Crystal & Space group & Case & Functional & Result \\
\hline
Mo3RuSi4 & P-6m2 & - & PBEsol & cell volume per atom 14 Å³/atom \\
(110)-oriented ordered Ge0.5Si0.5O2 surface & C2221 & 10.2 Å film & RPBE & ionization energy 8.0 eV \\